DFT results

rutile tin dioxide, silver substituting for tin, charge 0, spin 1/2, about C2h symmetry, nucleus: Sn with 6 O at 2.06 to 2.07 Å, 5.73 Å from the atom with the most spin, mean of 4 alike / DD-PBE0 on HSE06 geometries (remark: the isotropic part lacks core polarization) / a_iso(¹¹⁹Sn) 9.71 MHz / A_dip(¹¹⁹Sn) (A∥ = A_iso + 2A_dip) -0.14 MHz